amorphous InGaZnO4 (cooled at 3 K/ps), In atom (bonded to 5 O; 2.57 Å from the defect) at an O vacancy holding two H (charge +2; as one H on metal and a hydroxyl; the missing O was bonded to 3 In and 1 Zn; nearest metals In at 2.1 Å, In at 2.1 Å, In at 2.6 Å, Zn at 2.7 Å and Ga at 3.2 Å)
functional: LAK on r2SCAN geometries
remark: such values missed their lab check, which had only other elements; a learned potential made the glass
quadrupole coupling C_Q of ¹¹⁵In: 196 MHz

reaction GeH2(NH2)2⁺(g) → GeH2(NH2)⁺(g) + NH2(g)
functional: ωB97M-V//ωB97X-D3(BJ)
remark: not checked against measurements
dissociation energy at 0 K: 1.68 eV

Ga in place of one Rh atom 3.3 Å below the Si-terminated MnP-type RhSi(011) surface, axes b < a < c
functional: r2SCAN+rVV10 on rescaled rev-vdW-DF2 geometries
remark: the same calculation in rev-vdW-DF2 missed its lab check on pure metals; a whole plane shifted sideways, so it may depend on the slab's size
substitution energy (Ga taken from gaseous GaH3 minus 3/2 H2, Rh returned to solid Rh): 0.59 eV

Ru(0001) (clean surface), surface Ru atom (bonded to 9 Ru, and to C and Ni of the adsorbate; 0.1 Å above the adsorbate-free surface's top heavy atom; one of 2 alike) beside the adsorbed product of the step Ni(CO)4 → Ni(CO)3* + CO*, coverage = 0.99/nm2
functional: RPBE ΔSCF on r2SCAN+rVV10 geometries
remark: its lab check passed, but had no case like this; the product may have lower forms
core-level Ru 3d5/2 binding energy (from the Fermi level, calibrated to one measured line): 279.91 eV
core-level Ru 3d5/2 binding-energy shift (relative to the substrate's own line): -0.08 eV

first intermediate in the aqueous cleavage of the Si-O bond of Si(OH)3-OSi(OH)F2 (a cluster model of SiO2) by acid hydrolysis with H3O⁺, 3 further explicit waters, etchant at 1 mol/L, associative path; at this point: adduct
functional: B3LYP-D4/C-PCM
Si-O distance (bond to the leaving group): 1.712 Å

gaseous Si(NMe2)2(OMe)⁺, singlet, cation of: bis(dimethylamido)(methoxo)silicon
functional: ωB97X-D3(BJ)
Si-N distance (center to ligand): 1.649 Å
Si-O distance: 1.578 Å
N-Si-N angle: 123 degrees
smallest N-Si-O angle: 116 degrees
largest N-Si-O angle: 121 degrees

reaction N(CH3)2* + NH3* → HN(CH3)2* + NH2* on Mo/N-terminated β-Mo2N(001)
functional: optB88-vdW//rev-vdW-DF2
remark: the same calculation in rev-vdW-DF2 missed its lab check; the program warned about an electronic state
activation barrier from the separately adsorbed reactants: 0.16 eV

vacant O site near the boundary between non-crystalline Al2O3 and non-crystalline InGa3Zn2O8, site in the amorphous Al2O3 film, 0.7 Å off interface 1, CN = 3 (Al)
functional: HSE06
remark: one site in one model; one charge is only metastable; a lower structure may be missing; this method missed its lab check
transition level above valence band of amorphous Al2O3 (+2/0): 3.68 eV
transition level below conduction band of amorphous Al2O3 (+2/0): 1.76 eV

niobium monoarsenide (NbAs) (I4_1md), unsupported 1.21-nm-thick nanosheet with (100) faces, made, 7 monolayers
functional: PBEsol on rescaled r2SCAN geometries
remark: functionals differ widely on its moments
largest atomic magnetic moment: 0.00 μB

the first intermediate in the aqueous cleavage of the Si-Ge bond of Si(GeH3)2F-GeH3 (a cluster model of SiGe) by water, 3 further explicit waters, in pure water, associative path; at this point: adduct
functional: B3LYP-D4/C-PCM
Si-Ge distance (bond to the leaving group): 2.400 Å
Si-O distance (new bond): 1.892 Å
angle between the new bond and the bond to the leaving group: 90 degrees

C6H6 adlayer on the Al-terminated Al3Ti(110) surface, slab cell with a surface area of 1.4 nm²
functional: RPBE//rev-vdW-DF2
remark: not checked against measurements
mean adsorption energy per adsorbate (negative if bound) (0.7 per nm²): 0.19 eV
mean adsorption energy per adsorbate (negative if bound) (1.4 per nm²): 0.21 eV
mean adsorption energy per adsorbate (negative if bound) (2.1 per nm²): 0.22 eV

the gas-phase dissociative ionization e⁻ + AlH2Cl → AlHCl + H⁺ + 2 e⁻
functional: ωB97M-V//ωB97X-D3(BJ)
remark: not checked against measurements
thermochemical threshold energy at 0 K: 17.06 eV